First-principles data

Cd4IrAuIn2 in P-6m2 was studied in HSE06, where its formation enthalpy equals -0.16 eV/atom. Lu₂OS₂ in P2₁/c was studied in HSE06, where its calculated smallest direct gap equals 3.924 eV. Within SevenNet-0 (machine-learned potential), scandium niobate (ScNbO₄) in I4₁/a is found to have a formation enthalpy of -3.00 eV/atom. LiZrRhPb in F4̄3m was studied in optB88-vdW (remark: without LO-TO splitting), where its highest-frequency Γ mode without LO–TO splitting equals 350 cm⁻¹. C₂Cl₆Br₅SeTa in Cmc2₁ was studied in DSH (remark: doubtful: the k-mesh, or the interpolation on it, may be too coarse), where its calculated band-gap energy equals 4.84 eV. C₄F₆ in R3̄m (under biaxial strain of +3% in the (0001) plane) was studied in SevenNet-l3i5+D3(BJ) (machine-learned potential), where its mean atomic volume equals 13.7 Å³/atom. Fe₃Ni in P2/m was studied in HSE06, where its calculated band-gap energy equals 0.00 eV. CuNiO₂ in C2/m (120-degree spiral spin configuration) was studied in HSE06, where its largest single-site spin moment (m_max) equals 1.647 μB. TeAsI in P21/m (+2.4% biaxial strain in the (100) plane, other dimensions held) was studied in r2SCAN+D3(BJ), where its CBM effective mass equals 0.27 m₀. CaGeAs₂O₈ in C2/m was studied in r2SCAN, where its Voigt–Reuss–Hill shear modulus equals 54.26 GPa, its isotropic Young's modulus in the Voigt–Reuss–Hill (VRH) scheme equals 132.2 GPa, its Poisson's ratio (Voigt–Reuss–Hill average) equals 0.218, its longitudinal wave speed cL in a polycrystal equals 5.890 km/s and its polycrystalline transverse sound velocity equals 3.537 km/s. CuInBr₄ in C2/m (under biaxial strain of +1.2% in the (100) plane) was studied in LDA, where its mean atomic volume equals 25.1 Å³/atom. Mg₂Cd₂S₃Se in P4/mmm was studied in PBEsol, where its calculated band-gap energy equals 0.00 eV.